DFT results

| compound | case | method | remark | result |
|---|---|---|---|---|
| SiO2 on Si(001) | Si dangling bond (backed by three Si, a centre of the Pb family) near the interface, 0.9 Å into the Si from interface 1, total charge +1, reaction: Si-H + H on an anion → bare Si + H2 | r2SCAN + harmonic transition-state theory | one path at one site in one model; the H2 is bound to the site; may include a change elsewhere in the stack; the reactants have a lower arrangement; only H's modes are counted; no tunnelling; the same calculation in HSE06 missed its lab check | kinetic isotope effect on the forward rate, hydrogen over deuterium (at 125 °C) 5.0; kinetic isotope effect on the forward rate, hydrogen over deuterium (at 400 °C) 2.8 |
| hydroxylated monoclinic HfO₂(-111) surface (2.3 terminal OH/nm², 2.3 bridging OH/nm²) | surface Hf atom (bonded to 6 O, and to N of the adsorbate; 1.7 Å below the adsorbate-free surface's top heavy atom; one of 2 alike) beside intact adsorbed Hf(NMe2)4, coverage 0.76 per nm² | HSE06 ΔSCF on r2SCAN+rVV10 geometries | its lab check passed, but had no case like this; its calibration, in a metal, may not carry over; at best metastable, as a reacted form is lower; less sure for a transition metal in a compound | core-level Hf 4f7/2 binding energy (from the vacuum level of the adsorbate-free surface, calibrated to one measured line) 21.28 eV |
| 1,3-dimethylimidazol-2-ylidene adsorbed on amorphous Al2O3 with 7.2 OH per nm² | coverage 0.90 per nm², intact | r2SCAN+rVV10 | one small patch, and a learned potential made the glass; the surface is metastable, as it has a lower form | net Bader charge on the adsorbate 0.04 e; vacuum level shift on adsorption -1.33 eV |
| bare Ru(0001) | ordered monolayer of the phosphonic acid C6H7O3P (R-PO(OH)2 → RPO3* + H2, R = phenyl), 4.54 molecules per nm², 2 per cell | rev-vdW-DF2 | not checked against measurements | reaction energy per molecule (from the uncoated surface and the gas, negative if favourable) -2.27 eV; reaction energy per area (from the uncoated surface and the gas, negative if favourable) -10.3 eV/nm²; work function of the uncoated surface 5.33 eV |